crystal; symmetry; system; functional; remark; result
Si–N bond cleavage by HF together with H₃O⁺ in the silicon nitride cluster model Si(OH)₃-NHSiF₃ in aqueous solution; -; associative mechanism, 3 additional explicit waters, preformed etchant complex at 1 mol/L; ωB97M-V/C-PCM//B3LYP-D4; "this method missed its lab check; ωB97M-V's Si-N barriers are far below those from measured etch rates"; "Gibbs free energy barrier at 25 °C (largest rise from the reactants or any preceding minimum) 64.6 kJ/mol; base-10 logarithm of the per-bond Eyring rate in s⁻¹ at 25 °C and a pre-associated etchant concentration of 1 mol L⁻¹ 1.5"
post-abstraction complex for WO₂Cl₂ + SiH₃ → WO₂Cl + SiH₃Cl (gas phase); -; total electron spin 1/2; r2SCAN-D4//ωB97X-D3(BJ); "not checked against measurements; strong spin-orbit coupling is left out"; enthalpy change from the free reactants at 298 K -25.8 kJ/mol
Ti(0001) bearing 7.6 terrace F per nm²; -; etch step *TiF + *F → TiF2(g) (the Ti is an adatom, and takes F from the terrace), lateral cell area of 1.19 nm²; rev-vdW-DF2//r2SCAN+rVV10; "not checked against measurements; its electronic state is in doubt; r2SCAN+rVV10's magnetism here may be an artefact; the open-shell product is less sure"; "E_des of the gaseous product 4.07 eV; energy cost of releasing the gaseous product from its lowest adsorbed form found 4.26 eV"
reaction AlH2(dmap)* → AlH(dmap)* + H* on Al/Ni-terminated NiAl(110); -; dmap: 1-dimethylamino-2-propoxide; r2SCAN+rVV10//rev-vdW-DF2; "the same calculation in rev-vdW-DF2 missed its lab check; the top lies below the separated reactants or products"; "energy barrier for the surface reaction from the adsorbed initial state -0.08 eV; apparent activation barrier, referenced to the gas-phase reactant -2.59 eV"
La-doped antipolar orthorhombic Pbca HfO₂ with 6.25% La on the cation sites and 1.56% charge-compensating O vacancies on the O sites; -; zero stress, one Hf₃₀La₂O₆₃ special quasirandom structure (SQS); r2SCAN+rVV10; -; "ECN of La 6.5; average bond length l_av of La 2.384 Å; ECN of Hf 6.7; average bond length l_av of Hf 2.133 Å; ECN of O 3.4; average bond length l_av of O 2.137 Å"
ordered Hf₀.₅Zr₀.₅O₂; Pc; N-C pair (NO–CO), polar orthorhombic phase, Hf and Zr in alternate (001) planes, charge +3, on the O site with 2 Hf at 2.04 to 2.13 Å and 1 Zr at 2.17 Å and the O site with 2 Hf at 2.13 to 2.25 Å and 2 Zr at 2.13 to 2.26 Å, atom: C with 1 N at 1.31 Å, 1 O at 1.38 Å, 2 Hf at 2.32 to 2.57 Å and 1 Zr at 2.50 Å, part of the defect; PBEsol ΔSCF on r2SCAN geometries; such values missed their lab check; C 1s core-level binding energy shift relative to substitutional C on the O site in charge state -2 7.05 eV
ZrO₂:Mg (Pca2₁, 9.38% cation-site substitution, 4.69% of O sites vacant for charge balance); -; no applied stress, one quasirandom Zr₂₉Mg₃O₆₁ supercell, single-domain homogeneous reversal by way of the T phase (P4_2/nmc); r2SCAN; "the same calculation in r2SCAN+rVV10 missed its lab check; a more distorted form of the stress-free polar phase is lower; probably an upper bound; real films switch at far lower fields"; "intrinsic E_c from the steepest slope of the path (forward) 6.7 MV/cm; theoretical intrinsic coercivity from the steepest slope of the polarization-reversal path, backward 5.2 MV/cm"
gas-phase dissociative ionization e⁻ + SnMe3(Me-amd) → SnMe2(Me-amd) + CH3⁺ + 2 e⁻; -; Me-amd: N,N'-dimethylacetamidinato; PBE0-D3(BJ)//ωB97X-D3(BJ); not checked against measurements; thermodynamic threshold energy at 0 K 12.77 eV
gas-phase reaction SiF3(acac) → SiF3 + acac; -; acac: acetylacetonato; a collision-limit estimate on CCSD(T)//PBE0-D3(BJ); not checked against measurements; "common logarithm of an upper bound on the high-pressure-limit rate constant in s⁻¹ at 200 °C -30.0; common logarithm of an upper bound on the high-pressure-limit rate constant in s⁻¹ at 300 °C -21.1; common logarithm of an upper bound on the high-pressure-limit rate constant in s⁻¹ at 400 °C -14.9"
yttrium aluminum garnet (Al₅O₁₂Y₃); -; As substitutional on Al (AsAl), Wyckoff 16a site, 6-fold coordinated by O, mean neighbour distance 1.92 Å; G0W0@r2SCAN + r2SCAN relaxation energies; "the host's gap may be too narrow; not converged with the cell's size; not checked against measurements"; (2+/0) charge transition level above the VBM 4.09 eV
OZn; -; Si substitutional on Zn (SiZn), charge +2, atom: O with 1 Si at 1.66 Å and 3 Zn at 2.14 to 2.15 Å, 1.7 Å from the defect; HSE06 ΔSCF on r2SCAN geometries; such values missed their lab check; O 1s BE shift vs. pristine crystal 2.18 eV
isolated neutral Li–Se diatomic system; -; different orbitals for different spins, lowest state found; scalar-relativistic r2SCAN; -; "S² expectation value at an internuclear distance of 0.35 Å 0.75; S² expectation value at an internuclear distance of 0.4 Å 0.75; S² expectation value at an internuclear distance of 0.45 Å 0.75; S² expectation value at an internuclear distance of 0.5 Å 0.75; S² expectation value at an internuclear distance of 0.6 Å 0.76; S² expectation value at an internuclear distance of 0.7 Å 0.76"
gas-phase reaction NiCl2(NCMe) → NiCl2 + MeCN; -; NCMe: acetonitrile; PBE0-D3(BJ); -; "d(Ni-N) to the leaving ligand in the reactant 1.965 Å; total Wiberg-Mayer bond order to the leaving ligand 0.29; k_rel (relaxed force constant) of the bond undergoing dissociation 119 N/m; QTAIM charge of the leaving ligand in the reactant 0.10 e; ΔE_elec for dissociation into unrelaxed fragments 109 kJ/mol"
gas-phase ion-pair formation e⁻ + CuCl(vtms) → Cu(vtms)⁺ (rearranged) + Cl⁻ + e⁻; -; vtms: vinyltrimethylsilane; PBE0-D3(BJ)//ωB97X-D3(BJ); not checked against measurements; thermodynamic threshold energy at 0 K 6.99 eV
gas-phase reaction AlMe2(StBu) → AlMe2(SH) + Me2C=CH2; -; -; transition-state theory on CCSD(T)//PBE0-D3(BJ); not checked against measurements; "log10 of the high-pressure-limit rate constant in s⁻¹ at 200 °C -12.4; log10 of the high-pressure-limit rate constant in s⁻¹ at 300 °C -7.7; log10 of the high-pressure-limit rate constant in s⁻¹ at 400 °C -4.5"
gaseous Ru(CO)2(PF3); -; name: dicarbonyl(trifluorophosphine)ruthenium; ωB97M-V//ωB97X-D3(BJ); -; GS spin multiplicity 1